First-principles data

With PBEsol ΔSCF on r²SCAN+rVV10 geometries, we obtain for a C atom (in C3H9OSi; bonded to 3 H and Si) of the adsorbed product of the step O-H* + SiHMe(OEt)2 → O-SiHMe(OEt)* + EtOH on OH-terminated amorphous SiO<sub>2</sub> (4.1 OH nm⁻²) (coverage = 0.69/nm2) (remark: not checked against measurements; one small patch, and a learned potential made the glass; the surface is metastable, as it has a lower form; the product may have lower forms) a core-level C 1s binding-energy shift (relative to C bonded to 3 H and Si in gaseous SiHMe(OEt)2) of -0.08 eV.
With HSE06 ΔSCF on r²SCAN+rVV10 geometries, we obtain for a C atom (bonded to H, O and 2 C) of intact adsorbed AlMe2(OiPr) on bare m-HfO<sub>2</sub>(001) surface (coverage = 0.95/nm2) (remark: not checked against measurements; the surface is metastable, as it has a lower form; at best metastable, as a reacted form is lower; a bond of the surface opens) a C 1s BE shift from gas-phase DMAI (reference atom: C bonded to H, O and 2 C) of 0.25 eV.